## Cl<sub>6</sub>Fr<sub>2</sub>KY [Fm-3m]
G0W0@r2SCAN results
lowest direct E<sub>g</sub>^QP (G0W0 from r2SCAN): 8.06 eV
offset of the smallest direct gap above the band gap in G0W0 starting from r2SCAN: 0.00 eV

## Fe<sub>2</sub>O<sub>4</sub>Y [P2/c]
r2SCAN results
largest local moment: 3.61 μ_B
net magnetization: 0.00 T
energy of the lowest non-ferromagnetic order relative to the ferromagnetic state: -45 meV per magnetic atom

## B1 caesium bromide
r2SCAN+rVV10 results
theoretical E<sub>g</sub>: 4.86 eV
lab value: CsBr (Pm-3m): band gap 7.3 eV

## CoKO<sub>6</sub>TlW [Imm2]
r2SCAN+U results
net magnetic moment μ: 0.00 μ_B/atom